Within r2SCAN meta-GGA, Sc4GeSe2 in Cmcm is found to have a DOS at E<sub>F</sub> of 0.65 per eV per atom.